Crystal & Space group & Case & Theory & Remark & Result \\
\hline
Mo2N & I41/amd & Ag migration by the vacancy mechanism, on Mo's site, paired with a vacancy of Mo & PBEsol on r²SCAN geometries & not checked against measurements; the host's order may not be its lowest; the perfect host can distort, which makes this less sure; may not be converged with the cell's size & solute–vacancy binding enthalpy at 0 K (positive when the pair is bound) 0.52 eV \\
gaseous GeEtCl2 & - & name: dichloro(ethyl)germanium & ωB97X-D3(BJ) & - & centre-to-ligand Ge–C distance 1.970 angstrom; centre-to-ligand Ge–Cl distance 2.161 angstrom; angle C-Ge-Cl 108 °; angle Cl-Ge-Cl 106 ° \\
gas-phase reaction Ir(hfac)(cod) → Ir(hfac) + cod & - & cod: 1,5-cyclooctadiene, hfac: hexafluoroacetylacetonato & a collision-limit estimate on ωB97M(2)//PBE0-D3(BJ) & not checked against measurements & upper limit of log10 k∞ (k∞ in s⁻¹) at 200 °C -36.1; upper limit of log10 k∞ (k∞ in s⁻¹) at 300 °C -26.1; upper limit of log10 k∞ (k∞ in s⁻¹) at 400 °C -19.1 \\
hydroxylated monoclinic HfO2(-111), with 2.3 terminal OH and 2.3 bridging OH per nm² & - & recoil ejection of OH from the surface, single 6.542 eV recoil event, entire OH fragment knocked perpendicularly away from the surface, initially held by 1 O–Hf bond with its O atom 0.57 Å lower than the highest atom, lateral cell area 1.31 nm², 0 K & r²SCAN molecular dynamics & - & OH kinetic energy perpendicular to the surface at 67.34 fs 1.17 eV \\